DFT results

Within r²SCAN, CuNi7Fe4 (space group P-1) is found to have a site moments (Cu) of 0.06 μB.

Within r²SCAN, InVTiC (space group P-3m1) is found to have a plasma frequency of 2.59 eV, a rms Fermi velocity of 2.56 ×10⁵ m/s, a resistivity times mean free path of 22.0 ×10⁻¹⁶ Ω m², a lowest plasma frequency of 1.62 eV, a highest plasma frequency of 2.96 eV and a resistivity times mean free path along best axis of 16.3 ×10⁻¹⁶ Ω m².

ordered Hf0.875Zr0.125O2 (space group P-1) was studied in r²SCAN, where its mean electron mass equals 1.80 electron masses.

Within r2SCAN+rVV10, Bi2YLa3 (space group P-4m2) is found to have a net spin moment (with spin-orbit coupling) of 0.64 μB per formula unit.

Sc7S (space group Cmcm) was studied in r²SCAN, where its shear modulus equals 38.9 GPa, its Young's modulus equals 97.2 GPa, its Poisson ratio equals 0.25, its density equals 3.20 g/cm³, its hydrostatic bulk modulus equals 64.5 GPa and its universal anisotropy index equals 0.28.

Y4Rh3Cu (space group P4/mmm) was studied in r²SCAN, where its interband ε2 (0.5 eV) equals 72, its interband ε2 (0.75 eV) equals 45, its interband ε2 (1 eV) equals 24, its interband ε2 (1.25 eV) equals 18, its interband ε2 (1.5 eV) equals 14 and its interband ε2 (2 eV) equals 8.9.

AuRhY2C (space group P4/mmm) was studied in r²SCAN, where its interband ε2 (3 eV) equals 8.8 and its interband ε2 (5 eV) equals 7.3.

Within r²SCAN, Pt3IrSb8 (space group R-3) is found to have an interband ε2 (0.5 eV) of 26, an interband ε2 (0.75 eV) of 6.8, an interband ε2 (1 eV) of 7.4, an interband ε2 (1.25 eV) of 13, an interband ε2 (1.5 eV) of 15 and an interband ε2 (2 eV) of 26.

HgCuTlSe2 (space group P2/c) was studied in r2SCAN+rVV10, where its states at Fermi level with spin-orbit coupling equals 0.014 per eV per atom.

Within HSE06, Yb2Cu3Te4O12Cl4 (space group P-1) is found to have a calculated least direct gap of 3.41 eV.

MnAgSbCl6 (space group P-31c) was studied in r2SCAN+U+rVV10, where its sizes of spin moments (with spin-orbit coupling, Mn) equals 4.49 μB.

ScAlO3 (space group R-3) was studied in r²SCAN, where its mean Bader charge (Sc) equals 2.08 e, its mean Bader charge (Al) equals 2.59 e and its mean Bader charge (O) equals -1.56 e.